With HSE06 hybrid DFT, we obtain for Sc2Mo2Cr7Co [P21, #4] (middle dopant pair) (remark: doubtful: it includes the strain energy of another functional's geometry) a defect–defect interaction energy (negative if attractive) of -0.240 eV.
Calculations on B24AuSi7 [P1, #1] (distant pair) with DFT-LDA (remark: doubtful: it includes the strain energy of another functional's geometry) yield a defect–defect interaction energy (negative if attractive) of -0.693 eV.